{"formula": "orthorhombic Ir1 Ru2 W1 (001)", "sg": "Pmm2", "xc": "r2SCAN meta-GGA", "surface energy σ [J m⁻²]": 2.95}
{"formula": "orthorhombic Fe1 Mn1 Zr1 (103)", "sg": "Imma", "xc": "r2SCAN meta-GGA", "surface energy σ [J m⁻²]": 2.07}
{"formula": "rhombohedral Al7 As13 Bi1 Ga7 (12-38)", "sg": "R3", "xc": "r2SCAN meta-GGA", "remark": "may be polar", "surface energy σ [J m⁻²]": 0.80}
{"formula": "monoclinic Al11 Li1 Na10 O22 (061)", "sg": "Cm", "xc": "r2SCAN meta-GGA", "remark": "may be polar", "surface energy σ [J m⁻²]": 1.44}
{"formula": "cubic V1 W1 (210)", "sg": "Fd-3m", "xc": "DFT (PBEsol)", "surface energy σ [J m⁻²]": 3.56}
{"formula": "Ta14TlGa3SnC10", "sg": "P3m1", "case": "(0001) surface", "xc": "r2SCAN meta-GGA", "surface energy σ [J m⁻²]": 0.26}
{"formula": "Ba3Zn2(BO3)3F", "sg": "Pnma", "case": "(010) surface", "xc": "r2SCAN meta-GGA", "surface energy σ [J m⁻²]": 0.74}
{"formula": "cubic Al1 Ga1 Rh2 (210)", "sg": "Fm-3m", "xc": "r2SCAN meta-GGA", "surface energy σ [J m⁻²]": 1.97}
{"formula": "triclinic N4 Ti5 (110)", "sg": "P-1", "xc": "r2SCAN meta-GGA", "surface energy σ [J m⁻²]": 2.11}
{"formula": "monoclinic B36 N36 Ni1 (001)", "sg": "C2/m", "case": "treated as non-magnetic", "xc": "r²SCAN+rVV10", "surface energy σ [J m⁻²]": 0.21}
{"formula": "monoclinic Br3 Cs2 Cu2 I3 Mg1 (001)", "sg": "P2_1/m", "xc": "r²SCAN+rVV10", "surface energy σ [J m⁻²]": 0.18}
{"formula": "B2 ZrOs (110)", "xc": "r2SCAN meta-GGA", "surface energy σ [J m⁻²]": 2.53}
{"formula": "monoclinic Ge3 N16 Si8 Ti1 (40-1)", "sg": "Pm", "xc": "r2SCAN meta-GGA", "remark": "may be polar", "surface energy σ [J m⁻²]": 2.24}
{"formula": "cubic Ru4 Sc3 W1 (110)", "sg": "Im-3m", "xc": "r2SCAN meta-GGA", "surface energy σ [J m⁻²]": 2.38}
{"formula": "monoclinic Al5 Bi4 Ir3 O18 (100)", "sg": "P2", "xc": "r2SCAN meta-GGA", "remark": "perhaps lowered by a distortion", "surface energy σ [J m⁻²]": 1.08}
{"formula": "orthorhombic Br1 Cl1 Si1 (110)", "sg": "Cmcm", "xc": "r²SCAN+rVV10", "surface energy σ [J m⁻²]": 0.07}